ordered Ga0.5Al0.5Sb [Pmm2], neutral Al-site vacancy (site 1 of 3), calculated in a cell of 24 atoms / HSE06 / calculated widest band gap in the vicinity of the Fermi level 0.747 eV / calculated energy separation between the highest filled and lowest empty states 0.000 eV